r²SCAN+rVV10 gives orthorhombic Na2Si2S5 [Cmcm] a modulus of elasticity in shear of 6 GPa and a Young's modulus of elasticity of 17 GPa.
r²SCAN+U gives cubic Mg7VO8 [Fm-3m] a modulus of elasticity in shear of 130 GPa and a Young's modulus of elasticity of 311 GPa.